## an O vacancy with added 2 H near the interface of amorphous La2O3 on amorphous SiO2, 1.8 Å into the amorphous La2O3 from interface 1
DFT (r2SCAN) results
remark: one site in one model; a lower electronic state wasn't relaxed; not checked against measurements
binding energy (positive if bound) relative to 2 separate atoms of interstitial H 5.5 Å into the amorphous La2O3 (Fermi level at the CBM of amorphous La2O3): 0.09 eV